DFT results

a learned potential, on a structure that the potential relaxed and DFT didn't run on Li4SbBr (I41/amd) finished: volume of the MLFF-optimized structure without DFT optimization = 22.06 Å3/atom, ΔEf with both energy and relaxation from an ML potential instead of DFT = -0.992 eV per atom, MLIP energy above competing phases (MLIP-relaxed structure, no DFT relaxation) = 98 meV atom⁻¹